MgGa2SiN4 in I-42m, Sn on Ga's site, in the growth that favours it most by r2SCAN with HSE06 band edges (remark: further charges may be stable) -> defect formation energy with EF halfway between the VBM and CBM 1.47 eV
Nb3TeI3Cl4 in P3m1 by HSE06 hybrid DFT -> calculated band gap of the monolayer 1.69 eV
Sn2TeSe6 in C2/m, interstitial H by HSE06 hybrid DFT -> (+/0) CTL above the VBM 0.59 eV, (+/0) CTL below the CBM 0.00 eV
monoclinic scandium oxide, substitutional F impurity at the O site (F_{O}), Wyckoff 4i, x = 0.03, y = 0, z = 0.66, growth conditions giving the defect its lowest formation energy by r2SCAN with HSE06 band edges (remark: further charges may be stable) -> formation energy (charge +1, Fermi level at VBM) -4.15 eV